## BaCuIn<sub>2</sub>Sn (space group I4mm, #107)
PBEsol + spin-orbit coupling results
Drude plasma frequency in the a direction: 5.0 eV
plasma energy along the c axis: 3.8 eV

## KRh2As2 (space group I4/mmm)
r2SCAN results
Drude plasma frequency in the a direction: 4.0 eV
plasma energy along the c axis: 1.5 eV

## Sr2CuO4 (space group I4/mmm)
r2SCAN results
plasma energy ħω_p: 3.4 eV
rms Fermi velocity: 0.61 ×10⁶ m/s
electronic density of states N(E<sub>F</sub>) for both spin directions: 0.15 per eV per atom
Eliashberg coupling constant λ: 0.27
transport electron-phonon coupling constant: 0.41
phonon energy at which the cumulative transport electron-phonon coupling reaches half its total: 45 meV

## Y<sub>3</sub>Ni<sub>2</sub>Ge<sub>3</sub> (space group Cmcm, #63)
r2SCAN results
Drude plasma frequency in the a direction: 3.2 eV
ħω_p,b: 2.5 eV
plasma energy along the c axis: 2.1 eV

## Ti<sub>2</sub>Ge<sub>3</sub>Si (space group C222<sub>1</sub>, #20)
r2SCAN results
Drude plasma frequency in the a direction: 5.2 eV
ħω_p,b: 5.0 eV
plasma energy along the c axis: 4.9 eV

## YNi<sub>4</sub>P<sub>2</sub> (space group P4<sub>2</sub>/mnm, #136)
r2SCAN results
plasma energy ħω_p: 2.6 eV
rms Fermi velocity: 0.22 ×10⁶ m/s
electronic density of states N(E<sub>F</sub>) for both spin directions: 0.70 per eV per atom
Eliashberg coupling constant λ: 0.31
transport electron-phonon coupling constant: 0.33
phonon energy at which the cumulative transport electron-phonon coupling reaches half its total: 21 meV

## PdAg<sub>2</sub> (space group C2/m, #12)
r2SCAN results
plasma energy ħω_p: 6.7 eV
rms Fermi velocity: 1.00 ×10⁶ m/s
electronic density of states N(E<sub>F</sub>) for both spin directions: 0.28 per eV per atom
Eliashberg coupling constant λ: 0.09
transport electron-phonon coupling constant: 0.08
phonon energy at which the cumulative transport electron-phonon coupling reaches half its total: 15 meV

## CsCl-type iron rhodium
PBEsol results
spin-resolved plasma frequency (majority channel): 4.7 eV
Fermi-level DOS of majority-spin electrons: 0.10 per eV per atom
majority-spin electron–phonon coupling constant λ: 0.078
transport EPC parameter in the majority spin channel: 0.069
plasma frequency of the minority-spin carriers: 3.5 eV
minority-spin density of states at the Fermi level: 0.92 per eV per atom

## BaPtSn3 (space group I4mm)
PBEsol + spin-orbit coupling results
plasma energy ħω_p: 3.9 eV
rms Fermi velocity: 0.69 ×10⁶ m/s
electronic density of states N(E<sub>F</sub>) for both spin directions: 0.32 per eV per atom
Eliashberg coupling constant λ: 0.30
transport electron-phonon coupling constant: 0.29
phonon energy at which the cumulative transport electron-phonon coupling reaches half its total: 10 meV

## Mo<sub>5</sub>As<sub>4</sub> (space group I4/m, #87)
r2SCAN results
plasma energy ħω_p: 3.4 eV
rms Fermi velocity: 0.42 ×10⁶ m/s
electronic density of states N(E<sub>F</sub>) for both spin directions: 0.41 per eV per atom
Eliashberg coupling constant λ: 0.43
transport electron-phonon coupling constant: 0.49
phonon energy at which the cumulative transport electron-phonon coupling reaches half its total: 20 meV

## Fe6Si (space group R-3m)
PBEsol results
spin-resolved plasma frequency (majority channel): 2.9 eV
Fermi-level DOS of majority-spin electrons: 0.67 per eV per atom
majority-spin electron–phonon coupling constant λ: 0.32
transport EPC parameter in the majority spin channel: 0.33
plasma frequency of the minority-spin carriers: 2.0 eV
minority-spin density of states at the Fermi level: 0.25 per eV per atom

## Mg3Rh4Si (space group I4/mmm)
r2SCAN results
plasma energy ħω_p: 5.9 eV
rms Fermi velocity: 0.76 ×10⁶ m/s
electronic density of states N(E<sub>F</sub>) for both spin directions: 0.32 per eV per atom
Eliashberg coupling constant λ: 0.15
transport electron-phonon coupling constant: 0.15
phonon energy at which the cumulative transport electron-phonon coupling reaches half its total: 18 meV

## LiCaPb (space group P-6m2, #187)
r2SCAN results
plasma energy ħω_p: 2.6 eV
rms Fermi velocity: 0.46 ×10⁶ m/s
electronic density of states N(E<sub>F</sub>) for both spin directions: 0.32 per eV per atom
Eliashberg coupling constant λ: 0.30
transport electron-phonon coupling constant: 0.31
phonon energy at which the cumulative transport electron-phonon coupling reaches half its total: 8.7 meV

## YPtIn (space group P-62m, #189)
PBEsol + spin-orbit coupling results
Drude plasma frequency in the a direction: 2.7 eV
plasma energy along the c axis: 4.4 eV

## L12 Fe3Ga (space group Pm-3m)
PBEsol results
spin-resolved plasma frequency (majority channel): 2.6 eV
Fermi-level DOS of majority-spin electrons: 0.31 per eV per atom
majority-spin electron–phonon coupling constant λ: 0.16
transport EPC parameter in the majority spin channel: 0.20
plasma frequency of the minority-spin carriers: 2.0 eV
minority-spin density of states at the Fermi level: 0.18 per eV per atom

## C14 HfFe<sub>2</sub>
PBEsol results
spin-resolved plasma frequency (majority channel): 2.0 eV
Fermi-level DOS of majority-spin electrons: 0.37 per eV per atom
majority-spin electron–phonon coupling constant λ: 0.29
transport EPC parameter in the majority spin channel: 0.29
plasma frequency of the minority-spin carriers: 2.2 eV
minority-spin density of states at the Fermi level: 0.46 per eV per atom

## ZrPtAl (space group P-62m)
PBEsol + spin-orbit coupling results
Drude plasma frequency in the a direction: 1.9 eV
plasma energy along the c axis: 4.1 eV

## Sc<sub>2</sub>BC<sub>2</sub> (space group I4/mmm, #139)
r2SCAN results
Drude plasma frequency in the a direction: 2.9 eV
plasma energy along the c axis: 5.2 eV

## Zr<sub>5</sub>Ir<sub>3</sub> (space group P6<sub>3</sub>/mcm, #193)
r2SCAN results
plasma energy ħω_p: 2.7 eV
rms Fermi velocity: 0.26 ×10⁶ m/s
ω<sub>log</sub>: 12 meV
α²F(ω)/ω-weighted RMS phonon energy: 14 meV
λ⟨ω²⟩: 150 meV²
phonon energy at 50% of the integrated e-ph coupling strength λ: 13 meV

## MgRh4Zn2Si (space group P4/mmm)
r2SCAN results
plasma energy ħω_p: 5.7 eV
rms Fermi velocity: 0.78 ×10⁶ m/s
ω<sub>log</sub>: 19 meV
α²F(ω)/ω-weighted RMS phonon energy: 23 meV
λ⟨ω²⟩: 65 meV²
phonon energy at 50% of the integrated e-ph coupling strength λ: 18 meV

## Ca<sub>2</sub>Pt<sub>3</sub>ZnSi<sub>4</sub> (space group P-4m2, #115)
r2SCAN results
Drude plasma frequency in the a direction: 5.8 eV
plasma energy along the c axis: 4.0 eV

## PdPtAuIn (space group Pmmm, #47)
PBEsol + spin-orbit coupling results
plasma energy ħω_p: 3.5 eV
rms Fermi velocity: 0.68 ×10⁶ m/s
electronic density of states N(E<sub>F</sub>) for both spin directions: 0.17 per eV per atom
Eliashberg coupling constant λ: 0.12
transport electron-phonon coupling constant: 0.13
phonon energy at which the cumulative transport electron-phonon coupling reaches half its total: 11 meV

## LaNiSi (space group I4<sub>1</sub>md, #109)
r2SCAN results
plasma energy ħω_p: 2.7 eV
rms Fermi velocity: 0.26 ×10⁶ m/s
ω<sub>log</sub>: 15 meV
α²F(ω)/ω-weighted RMS phonon energy: 19 meV
λ⟨ω²⟩: 290 meV²
phonon energy at 50% of the integrated e-ph coupling strength λ: 15 meV

## Hf<sub>5</sub>Ge<sub>3</sub> (space group P6<sub>3</sub>/mcm, #193)
r2SCAN results
plasma energy ħω_p: 3.1 eV
rms Fermi velocity: 0.44 ×10⁶ m/s
ω<sub>log</sub>: 14 meV
α²F(ω)/ω-weighted RMS phonon energy: 16 meV
λ⟨ω²⟩: 70 meV²
phonon energy at 50% of the integrated e-ph coupling strength λ: 13 meV

## Y<sub>3</sub>HfN<sub>4</sub> (space group Cmmm, #65)
PBEsol + spin-orbit coupling results
plasma energy ħω_p: 4.9 eV
rms Fermi velocity: 0.91 ×10⁶ m/s
electronic density of states N(E<sub>F</sub>) for both spin directions: 0.15 per eV per atom
Eliashberg coupling constant λ: 0.32
transport electron-phonon coupling constant: 0.38
phonon energy at which the cumulative transport electron-phonon coupling reaches half its total: 46 meV

## NaBa<sub>2</sub>O (space group Cmme, #67)
r2SCAN results
plasma energy ħω_p: 2.4 eV
rms Fermi velocity: 0.46 ×10⁶ m/s
electronic density of states N(E<sub>F</sub>) for both spin directions: 0.48 per eV per atom
Eliashberg coupling constant λ: 0.14
transport electron-phonon coupling constant: 0.13
phonon energy at which the cumulative transport electron-phonon coupling reaches half its total: 9.9 meV

## Ni2SbTe2 (space group P63/mmc)
r2SCAN results
plasma energy ħω_p: 3.4 eV
rms Fermi velocity: 0.47 ×10⁶ m/s
electronic density of states N(E<sub>F</sub>) for both spin directions: 0.44 per eV per atom
Eliashberg coupling constant λ: 0.32
transport electron-phonon coupling constant: 0.33
phonon energy at which the cumulative transport electron-phonon coupling reaches half its total: 12 meV